TASK on r2SCAN+rVV10 geometries run on a shorted capacitor of polar (Pca21) Hf0.5Zr0.5O2 (001) between Ta-ended TaN(111) electrodes, 8 cation planes thick, ordered alloy, rock-salt TaN strained to fit the film, abrupt single-domain model, polarization counted from cubic fluorite, with 1/2 N added for each outermost cation at its top interface, at the bottom electrode (remark: the same calculation in r2SCAN+rVV10 missed its lab check; an electrode reconstructed; includes any change in the interface's bonding) finished: ΔΦ_B for electrons (P away from electrode − P toward electrode) = -0.84 eV
TASK on r2SCAN+rVV10 geometries run on orthorhombic (Pca2_1) HfO2(001) ferroelectric capacitor with W(110) electrodes at zero bias, 8 cation planes thick, bcc W strained to fit the film, abrupt single-domain model, polarization counted from cubic fluorite, with 1/2 O added and 1/2 H added for each outermost cation at its top interface, at the bottom electrode (remark: the same calculation in r2SCAN+rVV10 missed its lab check; includes any change in the interface's bonding) finished: ΔΦ_B for electrons (P away from electrode − P toward electrode) = -0.60 eV